monoclinic zirconia, complex formed by Cl replacing O and a native O interstitial, minimum-energy configuration at every charge state
functional: r2SCAN
remark: not checked against measurements
relaxation volume (charge +1, Fermi level at the valence band top): 4.6 Å³
relaxation volume (charge +1, Fermi level at the conduction band bottom): 4.7 Å³
slope of the formation energy with tensile biaxial strain in the (001) plane (charge +1, Fermi level at the valence band top): -229 meV/%
slope of the formation energy with tensile strain under uniaxial stress along [100] (charge +1, Fermi level at the valence band top): 19 meV/%

BF3(a) → BF2(a) + F(a) on the Ru(0001) facet
functional: harmonic transition-state theory on RPBE//rev-vdW-DF2
log10 of the backward rate constant in s⁻¹ (300 °C, per site at unit coverages): 10.6
log10 of the reaction probability per collision from the gas (300 °C): -13.3

amorphous SiO2 terminated with free OH groups at 1.4 per nm², etch step (*O)3SiF + HF(g) + H2O(g) → (*O)2SiF2 + *OH + H2O(g) (HF breaking the Si-O back bond, with H2O as the proton's relay), Si site, starting coordination 1 F (1.58 Å) + 3 O (1.62, 1.64, 1.66 Å), rupture of the 1.66 Å bond, lateral cell area 1.45 nm²
functional: HSE06-D3(BJ)//r²SCAN+rVV10
remark: r2SCAN+rVV10 missed its lab check on barriers; one patch of a glass that a learned potential made; one site of one small amorphous model; the surface is metastable, as it has a lower form
transition-state energy (relative to the separated reactants): -0.56 eV
reverse barrier (from the adsorbed products): 1.80 eV

silicon carbide (SiC) (#186), one Tl atom replacing one Si atom at the (5,3)-type triple Shockley SF on (0001), 4H polytype, Zhdanov notation read towards the Si face, charge state -1
functional: HSE06 on r²SCAN geometries (VASP)
remark: not checked against measurements; uncertain by about 0.01 eV from the potential step across the fault
segregation energy (on the site nearest the fault plane, negative if bound, from the bulk's hexagonal site, from the side of the polar fault on which the guest's energy is lower): 0.131 eV
segregation energy (on the lowest site near the fault, negative if bound, from the bulk's hexagonal site, from the side of the polar fault on which the guest's energy is lower): 0.052 eV

clean W(110) vs. a-Si3N4, σ(NH2) = 4.3 nm⁻², σ(NH) = 4.3 nm⁻², initial uptake of Si2Cl6 after the inhibitor aniline (100 Pa; a layer with a one-molecule gap in each cell wherever it stays), p_precursor = 10 Pa
functional: transition-state theory on optB88-vdW//r²SCAN+rVV10 (no better than guessing on published processes)
remark: r2SCAN+rVV10 missed its lab check on sticking probabilities; first steps on ideal surfaces, not a film's selectivity; one patch of a glass that a learned potential made; the slab has a lower form; this approach missed its lab check on selectivity; uptake on W(110) may be too high
log10 of the uptake rate on W(110) over that on Si3N4 (250 °C): 0.9
log10 of the uptake rate on W(110) over that on Si3N4 (400 °C): 2.1
log10 of the uptake rate on W(110) over that on Si3N4 (550 °C): 2.7

gas-phase dissociative ionization e⁻ + Mg(NEtMe)(OH) → Mg(OH)⁺ + NEtMe + 2 e⁻
functional: r²SCAN-D4//ωB97X-D3(BJ)
remark: not checked against measurements
thermochemical threshold energy at 0 K: 10.12 eV

monoclinic hafnium oxide (#14), complex formed by Ti replacing Hf and H in an interstitial position, charge 0, spin 1/2, about C1 symmetry, nucleus: Hf with 7 O at 2.05 to 2.25 Å, 3.4 Å from the atom with the most spin
functional: DD-PBE0 on HSE06 geometries
net spin on the atom (in its Voronoi cell): 0.002 electrons

bare Rh(111), surface Rh atom (bonded to H and 9 Rh, and to Si of the adsorbate; 0.1 Å above the adsorbate-free surface's top heavy atom; one of 3 alike) beside reacted SiH3(NiPr2) (split into C6H14NSi (on Rh) and 3 × H (on Rh)), coverage 1.01 per nm²
functional: PBEsol ΔSCF on r²SCAN+rVV10 geometries
remark: its lab check passed, but had no case like this; other products may be lower
core-level Rh 3d5/2 binding energy (from the Fermi level, calibrated to one measured line): 306.96 eV
core-level Rh 3d5/2 binding-energy shift (relative to the substrate's own line): -0.26 eV

aqueous-phase conversion of [Bi(H2O)8]³⁺ to [BiCl(H2O)7]²⁺ by coordination of Cl⁻ and loss of H2O
functional: ωB97M-V/SMD//B3LYP-D4 with no outer waters
remark: this method missed its lab check; the method's mean absolute error on like measurements is 8.1 log units
log10 of the binding constant at 25 °C: 12.1
standard Gibbs energy of reaction at 25 °C: -68.8 kJ/mol

a-InGaZnO4 (low density, 4.75 g/cc), Zn atom (neighbours O at 1.98, 2.00, 2.02 and 2.02 Å; nearest metal Zn at 2.78 Å; 5.06 Å from the defect) at an O vacancy (charge +1; the missing O was bonded to 1 In, 1 Ga and 1 Zn; nearest metals In at 1.8 Å, Zn at 2.0 Å, Ga at 2.8 Å, In at 3.6 Å and Zn at 4.0 Å)
functional: r2SCAN
remark: not checked against measurements; a learned potential made the glass; the isotropic part lacks core polarization; this form is never the stable one in HSE06
isotropic ⁶⁷Zn hyperfine coupling: 3.9 MHz
principal ⁶⁷Zn hyperfine value (smallest in size): 2.9 MHz
principal ⁶⁷Zn hyperfine value (middle in size): 3.2 MHz
principal ⁶⁷Zn hyperfine value (largest in size): 5.7 MHz

dimethylamine, (CH3)2NH, on the bare Pt (111) face, molecularly adsorbed at 0.94 per nm²
functional: r²SCAN+rVV10
deformation energy of the surface: 0.09 eV
deformation energy of the adsorbate: 0.05 eV
interaction energy of the deformed adsorbate and surface: -1.84 eV
nonlocal dispersion term of the adsorption energy: -0.41 eV

the reaction CH3N(C)CHC* → CH3NC* + CHC* on Ni(111)
functional: rev-vdW-DF2
remark: not checked against measurements
reaction energy (each species adsorbed separately): 0.00 eV